{"compound": "Ga2CaN2", "space_group": "R-3m", "method": "a calculation of effective masses (r²SCAN on HSE06's structure, without spin-orbit coupling)", "mh* along the lightest direction [m₀]": 0.16, "maximum eigenvalue of the hole effective-mass tensor [m₀]": 1.67, "energy separation to the next band at the valence band maximum [eV]": 1.16, "minimum energy separation to the next conduction band for states near the CBM [eV]": 2.01, "minimum VB1–VB2 splitting over states near the VBM [eV]": 1.06}
{"compound": "In2O5C", "space_group": "Cm", "method": "a calculation of effective masses (r²SCAN on HSE06's structure, without spin-orbit coupling)", "mh* along the lightest direction [m₀]": 1.56, "maximum eigenvalue of the hole effective-mass tensor [m₀]": 7.34, "energy separation to the next band at the valence band maximum [eV]": 0.14, "min[E_CB2(k) − E_CB1(k)] for k near the CBM (r2SCAN) [eV]": 3.16, "minimum VB1–VB2 splitting over states near the VBM [eV]": 0.04, "magnitude of the exchange splitting of the conduction band edge [eV]": 0.00}
{"compound": "Pb4GeS5", "space_group": "P1", "method": "a calculation of effective masses (r²SCAN on HSE06's structure, without spin-orbit coupling)", "mh* along the lightest direction [m₀]": 0.62, "maximum eigenvalue of the hole effective-mass tensor [m₀]": 0.77, "energy separation to the next band at the valence band maximum [eV]": 0.81, "minimum energy separation to the next conduction band for states near the CBM [eV]": 0.70, "minimum VB1–VB2 splitting over states near the VBM [eV]": 0.28, "maximum electron or hole effective mass over all directions (r2SCAN) [m₀]": 0.77}
{"compound": "SrCaSe2S2", "space_group": "F222", "method": "a calculation of effective masses (r²SCAN on HSE06+D3's structure, without spin-orbit coupling)", "mh* along the lightest direction [m₀]": 0.33, "maximum eigenvalue of the hole effective-mass tensor [m₀]": 1.95, "energy separation to the next band at the valence band maximum [eV]": 1.35, "minimum energy separation to the next conduction band for states near the CBM [eV]": 0.83, "minimum VB1–VB2 splitting over states near the VBM [eV]": 1.24}